DFT results

With GGA-PBEsol, we obtain for diffusion of the Si vacancy along the coincidence interface of tetragonal MoSi2(110) with Si-terminated 3C-SiC(111) (matched at 4:9 surface cells, rotated by 0.1°, SiC strained by -2% and -2.3%) (remark: the same calculation in r2SCAN missed its lab check; an idealized interface) a migration barrier along [$\bar{1}$11] of 0.94 eV, an E$_{a}$ for in-plane migration perpendicular to [$\bar{1}$11] of 0.94 eV, a minimum migration barrier over directions, relative to the bulk value of 0.35 eV and a migration barrier in the easiest direction minus the bulk's, plus the segregation energy of -0.56 eV. Calculations on V_Ti at the Si-terminated (100) surface of FeB-type TiSi (ideal cut, lowest-energy termination) with RPBE (remark: the same calculation in r2SCAN missed its lab check on pure metals' adatoms; its lowest form is Si vacancy plus Ti vacancy plus Si adatom; a lower path may exist; a lower form of the defect may exist; uses lower magnetic states in which it wasn't relaxed; this ideal face wouldn't be stable in equilibrium) yield a migration barrier along [010] of 1.49 eV, a Q$_{∥}$ (E$_{f}$ + E$_{m}$) for diffusion parallel to [010], stoichiometric crystal at 300 °C of 2.40 eV, a ΔE$_{mig}$ (∥ [010], relative to lowest metastable state on path) of 1.24 eV, a transition-state energy relative to the unreconstructed defect for migration along [010] of 0.97 eV, an energy barrier to migration at right angles to [010] of 3.60 eV and a sum of formation and migration energies for diffusion across [010], stoichiometric composition at 300 °C of 4.50 eV. Calculations on migration of the Ti$_\text{Ru}$–V$_\text{Ru}$ pair in Ru (path: the lowest for long-range travel) with GGA-PBEsol yield an E$_{mig}$ of 2.33 eV. Calculations on ruthenium diffusing by the vacancy mechanism in MoC [P$\bar{6}$m2] (on Mo's site, paired with a vacancy of Mo) with RPBE on r2SCAN geometries (remark: not checked against measurements; activation energies built on it missed their lab check) yield a migration energy along [001] of 3.24 eV, an upper bound on the migration barrier for three-dimensional diffusion of 3.54 eV and a peak energy of the highest impurity–vacancy exchange step, measured from the most strongly bound impurity–vacancy pair of 1.96 eV. Calculations on diffusion of interstitial fluorine in W (path: the lowest for long-range travel) with r²SCAN yield an E$_{mig}$ of 0.37 eV. Calculations on a zirconium self-interstitial (Zr$_\text{i}$) in ZrAl [Cmcm] with r²SCAN (remark: this method missed its lab check on diffusion in compounds; its lowest form is Zr on Al's site plus Al interstitial) yield a migration barrier along c of 0.93 eV, a Q∥c (formation plus migration), stoichiometric crystal at 300 °C of 4.53 eV and a migration energy along c, referenced to the lowest-energy metastable state on the migration path of 0.63 eV. With RPBE, we obtain for the V vacancy on the Si/V-terminated (11$\bar{2}$0) surface of C40 VSi$_{2}$ (ideal cut, lowest-energy termination) (remark: the same calculation in r2SCAN missed its lab check on pure metals' adatoms; a lower form of the defect may exist; uses lower magnetic states in which it wasn't relaxed; this ideal face wouldn't be stable in equilibrium) an energy barrier to migration at right angles to [001] of 1.95 eV and a sum of formation and migration energies for diffusion across [001], stoichiometric composition at 300 °C of 2.20 eV. With RPBE, we obtain for the Ru adatom on Ru/Si-terminated CsCl-type RuSi(110) (ideal cut) (remark: the same calculation in r2SCAN missed its lab check on pure metals' adatoms; its lowest form is Ru on Si's site plus Si adatom; uses lower magnetic states in which it wasn't relaxed) a migration barrier along [001] of 0.88 eV, a Q$_{∥}$ (E$_{f}$ + E$_{m}$) for diffusion parallel to [001], stoichiometric crystal at 300 °C of 3.63 eV, a ΔE$_{mig}$ (∥ [001], relative to lowest metastable state on path) of 0.78 eV, an energy barrier to migration at right angles to [001] of 1.21 eV, a sum of formation and migration energies for diffusion across [001], stoichiometric composition at 300 °C of 3.96 eV and a barrier height for diffusion across [001] (lowest metastable state on the path taken as zero) of 1.11 eV. With RPBE, we obtain for the Si vacancy on Nb/Si-terminated C40 NbSi2(11-20) (ideal cut, lowest-energy termination) (remark: the same calculation in r2SCAN missed its lab check on pure metals' adatoms; its lowest form is Si vacancy plus Si on Nb's site plus Nb on Si's site; a lower path may exist; this ideal face wouldn't be stable in equilibrium) an energy barrier to migration at right angles to [001] of 1.32 eV, a sum of formation and migration energies for diffusion across [001], stoichiometric composition at 300 °C of 2.55 eV and a barrier height for diffusion across [001] (lowest metastable state on the path taken as zero) of 1.16 eV. Calculations on diffusion of interstitial platinum in CoSi$_{2}$ [Fm$\bar{3}$m] with optB86b-vdW on r2SCAN geometries (remark: not checked against measurements) yield a 3D migration barrier of 2.84 eV and a formation energy of the highest transition state for Pt migration, referenced to bulk Pt of 2.50 eV. With r²SCAN, we obtain for diffusion of the Al vacancy along the Σ5 (310)[001] symmetric tilt grain boundary in CsCl-type RhAl (remark: not checked against measurements) a migration barrier along [001] of 1.06 eV, a migration barrier along [1$\bar{3}$0] of 3.21 eV, a minimum migration barrier over directions, relative to the bulk value of -1.16 eV and a migration barrier in the easiest direction minus the bulk's, plus the segregation energy of -1.33 eV. Calculations on diffusion of interstitial carbon in body-centered cubic Ta (path: the lowest for long-range travel) with GGA-PBEsol yield an E$_{mig}$ of 1.61 eV. Calculations on an iridium self-interstitial (Ir$_\text{i}$) in Al$_{3}$Ir [P6$_{3}$/mmc] with GGA-PBEsol (remark: the same calculation in r2SCAN missed its lab check on diffusion in compounds; a lower path may exist; may depend on the cell's size; may not be converged with the cell's size; the crystal distorts easily, so it may depend on the cell) yield a migration barrier perpendicular to the c axis of 1.01 eV, a migration barrier along c of 2.04 eV and a migration energy along c, referenced to the lowest-energy metastable state on the migration path of 1.60 eV. With optB86b-vdW on r2SCAN geometries, we obtain for Rh migration by the vacancy mechanism in TiSi2 [Fddd] (on Ti's site, paired with a vacancy of Ti, axes a < b < c) (remark: not checked against measurements; an upper bound; activation energies built on it missed their lab check) a migration energy along [1$\bar{1}$0] of 3.90 eV, an upper estimate of the hopping barrier for two-dimensional migration within the (001) plane of 4.17 eV, an upper bound on the migration barrier for three-dimensional diffusion of 4.17 eV and a peak energy of the highest impurity–vacancy exchange step, measured from the most strongly bound impurity–vacancy pair of 3.66 eV. Calculations on the Al adatom on Al/V-terminated D022 Al3V(112) (ideal cut) with GGA-PBEsol (remark: the same calculation in r2SCAN missed its lab check on pure metals' adatoms; the saddle point is unconfirmed; uses lower magnetic states in which it wasn't relaxed; this ideal face wouldn't be stable in equilibrium) yield a migration barrier along [11$\bar{1}$] of 0.43 eV, a Q$_{∥}$ (E$_{f}$ + E$_{m}$) for diffusion parallel to [11$\bar{1}$], stoichiometric crystal at 300 °C of 1.10 eV, an energy barrier to migration at right angles to [11$\bar{1}$] of 0.54 eV, a sum of formation and migration energies for diffusion across [11$\bar{1}$], stoichiometric composition at 300 °C of 1.21 eV and a barrier height for diffusion across [11$\bar{1}$] (lowest metastable state on the path taken as zero) of 0.49 eV. Calculations on migration of the F$_\text{O}$–V$_\text{O}$ pair in alpha-Al$_{2}$O$_{3}$ (path: the lowest for long-range travel, charge +3) with GGA-PBEsol (remark: the pair may not be bound; not checked against measurements) yield an E$_{mig}$ of 1.42 eV. Calculations on diffusion of interstitial palladium in NiSi [Pnma] (axes b < a < c) with PBEsol on r2SCAN geometries (remark: not checked against measurements) yield a migration energy along [010] of 2.60 eV, a migration barrier within the (100) plane of 2.75 eV, a 3D migration barrier of 2.75 eV, a formation energy of the highest transition state for Pd migration, referenced to bulk Pd of 3.37 eV, an energy of the true interstitial relative to the lowest-energy configuration, in which it occupies a host site of 1.64 eV and a direct interstitial hopping barrier (no intermediate substitutional configuration) of 1.56 eV. With GGA-PBEsol, we obtain for migration of the Sn$_\text{Mo}$–V$_\text{Mo}$ pair in Mo (path: the lowest for long-range travel) an E$_{mig}$ of 1.69 eV. Calculations on diffusion of the N self-interstitial along the (10-12) twin boundary in WC-type TaN with r²SCAN (remark: not checked against measurements) yield a migration barrier along [1$\bar{2}$10] of 0.99 eV, a migration barrier along [10$\bar{1}$$\bar{1}$] of 3.40 eV, a minimum migration barrier over directions, relative to the bulk value of -1.71 eV and a migration barrier in the easiest direction minus the bulk's, plus the segregation energy of -6.90 eV. With PBEsol on r2SCAN geometries, we obtain for diffusion of interstitial molybdenum in WC [P$\bar{6}$m2] (remark: not checked against measurements) a migration barrier within the (001) plane of 2.43 eV, an upper bound on the migration barrier for three-dimensional diffusion of 4.03 eV and a formation energy of the highest transition state for Mo migration, referenced to bulk Mo of 13.43 eV. Calculations on diffusion of interstitial silicon in W$_{2}$C [P$\bar{3}$1m] with optB86b-vdW on r2SCAN geometries (remark: not checked against measurements) yield a migration barrier within the (001) plane of 1.23 eV, a 3D migration barrier of 2.21 eV and a formation energy of the highest transition state for Si migration, referenced to bulk Si of 5.11 eV. With HSE06 on r2SCAN geometries, we obtain for diffusion of interstitial silver in TaC [Fm$\bar{3}$m] (remark: not checked against measurements; a hybrid on so coarse a k-mesh is unreliable in a metal) a 3D migration barrier of 2.86 eV. With DD-r2SCAN, we obtain for diffusion of interstitial chlorine in sinoite (Si$_{2}$N$_{2}$O) (path: the lowest for long-range travel along one line, charge -1) (remark: not checked against measurements) an E$_{mig}$ of 0.65 eV, a pressure derivative of the migration barrier, dE_m/dP of 2.0 Å^3, a biaxial strain sensitivity of the activation energy for migration, (001) plane, tension positive of -113 meV/% and a strain sensitivity of the diffusion (migration) barrier, ∂E$_{m}$/∂ε, uniaxial stress along [100], tension positive of -22 meV/%. Calculations on Mn migration by the interstitial mechanism in Mo2N [I41/amd] with PBEsol on r2SCAN geometries (remark: not checked against measurements; the host's order may not be its lowest; the perfect host can distort, which makes this less sure; a lower, rearranged form of the interstitial may be missing; a lower path may be missing) yield a 3D migration barrier of 0.40 eV and a formation energy of the highest transition state for Mn migration, referenced to bulk Mn of 4.44 eV.